We ran DFT (r2SCAN) on clinoenstatite-type magnesium metagermanate and found that its binding energy of a hydrogen-like donor is 106.0 meV, its orbital radius of a hydrogen-like donor is 8.6 Å and its static permittivity that screens a point charge is 8.0.
When Fr3Sb2Cl9 (Pnma) is calculated with r2SCAN+rVV10, the binding energy of a hydrogen-like donor is 105.78 meV, the orbital radius of a hydrogen-like donor is 6.4 Å and the static permittivity that screens a point charge is 12.0.
When stannite-type copper magnesium tin sulfide is calculated with DFT (r2SCAN), the binding energy of a hydrogen-like donor is 24.2 meV, the orbital radius of a hydrogen-like donor is 29.7 Å and the static permittivity that screens a point charge is 10.0.
When Al2SnI8 (C2/m, No. 12) is calculated with r2SCAN+rVV10, the binding energy of a hydrogen-like donor is 246.88 meV, the orbital radius of a hydrogen-like donor is 4.5 Å and the static permittivity that screens a point charge is 7.0.
When WSeS (tungsten sulfoselenide) (P-3m1, No. 164) is calculated with r2SCAN+rVV10, the binding energy of a hydrogen-like donor is 64.6 meV, the orbital radius of a hydrogen-like donor is 10.5 Å and the static permittivity that screens a point charge is 10.7.
When wurtz-stannite Ag2HgGeS4 (Pmn21) is calculated with DFT (r2SCAN), the binding energy of a hydrogen-like donor is 10.3 meV, the orbital radius of a hydrogen-like donor is 51.9 Å and the static permittivity that screens a point charge is 13.6.
We ran DFT (r2SCAN) on Cd4BeSe5 (I-4, No. 82) and found that its binding energy of a hydrogen-like donor is 18.7 meV, its orbital radius of a hydrogen-like donor is 38.5 Å and its static permittivity that screens a point charge is 10.0.
We ran DFT (r2SCAN) on Mg2ZnAs2 (P3m1, No. 156) and found that its binding energy of a hydrogen-like donor is 5.1 meV, its orbital radius of a hydrogen-like donor is 52.8 Å and its static permittivity that screens a point charge is 26.3.